{"compound": "*BHCl₂ → *BHCl + *Cl over Mo(110)", "method": "harmonic transition-state theory on r2SCAN+rVV10//rev-vdW-DF2", "remark": "the same calculation in rev-vdW-DF2 missed its lab check on barriers", "log₁₀ of the forward rate constant k_f (s⁻¹) at 200 °C": 12.7, "log₁₀ of the forward rate constant k_f (s⁻¹) at 300 °C": 12.8, "log₁₀ of the forward rate constant k_f (s⁻¹) at 400 °C": 12.8, "log10 of the backward rate constant in site⁻¹ s⁻¹ at 300 °C and unit coverages": 2.7, "log10 of the reaction probability per incident gas molecule at 300 °C": 0.0}
{"compound": "*CHCH₂OH → *CCH₂OH + *H over Ru(0001)", "method": "harmonic transition-state theory on rev-vdW-DF2", "remark": "this method missed its lab check on barriers", "log₁₀ of the forward rate constant k_f (s⁻¹) at 200 °C": 12.3, "log₁₀ of the forward rate constant k_f (s⁻¹) at 300 °C": 12.5, "log₁₀ of the forward rate constant k_f (s⁻¹) at 400 °C": 12.7, "log10 of the backward rate constant in site⁻¹ s⁻¹ at 300 °C and unit coverages": 7.6}